DFT results

KGdGe2O6 in C2/c by r²SCAN => electrons per atom (filled shells, K 3p) 6.0, band centre from the valence band top (filled shells, K 3p) -10.95 eV, electrons per atom (filled shells, Gd 5d) 1.2, band centre from the valence band top (filled shells, Gd 5d) -2.35 eV, electrons per atom (filled shells, Gd 4f) 7.1, band centre from the valence band top (filled shells, Gd 4f) -1.73 eV
rhombohedral B₃N₃H₃F₃ in R-3c by r²SCAN+rVV10 => electrons per atom (filled shells, B 2p) 1.1, band centre from the valence band top (filled shells, B 2p) -4.71 eV, electrons per atom (filled shells, N 2p) 4.3, band centre from the valence band top (filled shells, N 2p) -3.95 eV, electrons per atom (filled shells, H 1s) 0.4, band centre from the valence band top (filled shells, H 1s) -5.99 eV
monoclinic Sr₈PdPt₂ in C2/m by r²SCAN => electrons per atom (filled shells, Pd 4d) 9.8, band centre from the Fermi level (filled shells, Pd 4d) -3.02 eV, electrons per atom (filled shells, Pt 5d) 9.6, band centre from the Fermi level (filled shells, Pt 5d) -2.88 eV
monoclinic La₃CoPd in P2₁/c by r²SCAN => electrons per atom (filled shells, Pd 4d) 9.2, band centre from the Fermi level (filled shells, Pd 4d) -3.37 eV
tetragonal Sr₈In in I4/mmm by r²SCAN => electrons per atom (filled shells, In 5s) 1.8, band centre from the Fermi level (filled shells, In 5s) -4.80 eV, electrons per atom (filled shells, In 5p) 3.7, band centre from the Fermi level (filled shells, In 5p) -0.83 eV
CH2ClHgN5 in P21/c by r²SCAN+rVV10 => electrons per atom (filled shells, H 1s) 0.5, band centre from the valence band top (filled shells, H 1s) -7.75 eV, electrons per atom (filled shells, Cl 3p) 5.7, band centre from the valence band top (filled shells, Cl 3p) -1.41 eV
rhombohedral Zr₂Ir₃Sn₂ in R3m by r²SCAN => electrons per atom (filled shells, Sn 5p) 2.8, band centre from the Fermi level (filled shells, Sn 5p) -4.37 eV
monoclinic Ni₅Pd₂Pt₅ in C2/m by r²SCAN => electrons per atom (filled shells, Ni 3d) 8.7, band centre from the Fermi level (filled shells, Ni 3d) -2.08 eV, electrons per atom (filled shells, Pd 4d) 9.3, band centre from the Fermi level (filled shells, Pd 4d) -3.14 eV, electrons per atom (filled shells, Pt 5d) 9.0, band centre from the Fermi level (filled shells, Pt 5d) -3.61 eV